DFT results

Crystal, Space group, System, Theory, Remark, Result
BaIrIn4, Pmma, "Ge substituting for In (next to 2 Ir), 1 in 16", r2SCAN, -, a-axis length 8.567 angstrom; cell length b 4.449 angstrom; c lattice constant 7.978 angstrom; mean dopant–neighbour distance over the 2 closest atoms 2.352 angstrom; volumetric strain based on volume per atom -1.287 %
RhWNb6, I4/mmm, "neutral vacant Nb site (VNb) (8-fold site), relative to the pure elements, supercell of 32 atoms", r²SCAN+SOC, doubtful: it includes the strain energy of another functional's geometry, formation energy E_f 3.30 eV
ZnCuLaMg, F-43m, -, PET-MAD-S 1.6 (machine-learned potential), -, mean atomic volume 21.0 A^3/atom
Au2CaBa3O4Cl2, Pm, -, HSE06, -, average distance from Ba to its 3 nearest neighbors 2.549 angstrom; average distance from Ca to its 3 nearest neighbors 2.315 angstrom
Al4Pt2Co, C2/m, -, r2SCAN, -, mean atomic volume 14.6 A^3/atom
Al6NiRh3, P3m1, -, PBEsol, -, density of states N(E) averaged over approximately E_F ± 0.4 eV 0.469 states/eV per atom
Ga6InP2As5, Imm2, "Ge incorporated on the Ga sublattice (GeGa) (site 5 of 6), substituted fraction x = 1/12", r²SCAN+D3(BJ), -, ΔE_sub 1.74 eV
AlCdSbSe, R3m, "Sn incorporated on the Sb sublattice (SnSb), substituted fraction x = 1/16", PBEsol+D3(BJ), doubtful: it includes the strain energy of another functional's geometry, ΔE_sub 1.24 eV